Calculated properties

[r²SCAN with HSE06 band edges] yttrium scandate (YScO3) [No. 73], magnesium-on-scandium substitution, site 8b at 0.25 0.25 0.25: relaxation energy (electron capture at charge 0) = 1.15 eV
[DD-RSH-CAM] zinc selenide (ZnSe), titanium interstitial (remark: further charges may be stable): relaxation energy (hole capture at charge +1) = 0.27 eV, mean phonon energy (hole capture at charge +1) = 26 meV, emission width at 300 K (hole capture at charge +1) = 0.29 eV
[r²SCAN with HSE06 band edges] ordered Ba0.5Sr0.5O [No. 166], potassium-on-barium substitution: relaxation energy (electron capture at charge 0) = 0.75 eV, mean phonon energy (electron capture at charge 0) = 36 meV, lower bound on the Huang Rhys factor (electron capture at charge 0) = 20.8, classical barrier to nonradiative capture (electron capture at charge 0) = 2.20 eV, emission peak if radiative (electron capture at charge 0) = 2.57 eV
[r²SCAN+rVV10 with HSE06 band edges] 3R-tungsten disulfide, tungsten antisite on the sulfur site, site 3a at 0 0 0.42: relaxation energy (electron capture at charge +1) = 0.07 eV, emission peak if radiative (electron capture at charge +1) = 1.05 eV, emission width at 300 K (electron capture at charge +1) = 0.14 eV
[r²SCAN with HSE06 band edges] AgGaMg2S4 [No. 121], vacancy on the silver sublattice (remark: further charges may be stable): relaxation energy (electron capture at charge 0) = 0.52 eV, mean phonon energy (electron capture at charge 0) = 28 meV, lower bound on the Huang Rhys factor (electron capture at charge 0) = 18.3, classical barrier to nonradiative capture (electron capture at charge 0) = 2.31 eV, emission peak if radiative (electron capture at charge 0) = 2.18 eV, emission width at 300 K (electron capture at charge 0) = 0.40 eV
[r²SCAN with HSE06 band edges] Ca3S2Se [No. 164], lithium-on-calcium substitution, site 2d at 1/3 2/3 0.33 (remark: further charges may be stable): relaxation energy (electron capture at charge 0) = 0.45 eV, mean phonon energy (electron capture at charge 0) = 30 meV, lower bound on the Huang Rhys factor (electron capture at charge 0) = 15.2, classical barrier to nonradiative capture (electron capture at charge 0) = 2.30 eV, emission peak if radiative (electron capture at charge 0) = 2.03 eV, emission width at 300 K (electron capture at charge 0) = 0.38 eV